Calculated properties

- ZrSn3S8 (P-3m1): PBE+D3(BJ) ΔHf -0.8 eV per atom
- ZrPtSi (Pnma), (001) surface, 7.6 Å film: PBE E_vac − EF 3.9 eV
- ordered Ge0.875Si0.125 (P3m1, trigonal): PW91 theoretical E_gap (HOMO-LUMO) 0.110 eV
- HP3-S2Si(110) surface, 8.0 Å film: PBE E_surf 0.6 J/m2
- titanium tantalum silicide (TiTaSi2) (P-6m2, hexagonal), Al_Si center, 1 in 18: PBEsol electronic density of states near the Fermi level (within about 0.4 eV) 0.497 states/eV per atom
- SnHfGeSiO8 (P2): LDA (remark: doubtful) hole conductivity effective mass (directional harmonic mean) 2.083 m₀
- O3PbS(010) surface (P2_1/m, monoclinic), 8.0 Å film: HSE06@PBE IP 6.8 eV
- ordered NbW0.5Mo0.5 (Cmmm, orthorhombic): PBEsol polycrystalline transverse sound velocity 2.747 km/s, θD from elastic constants 361.5 K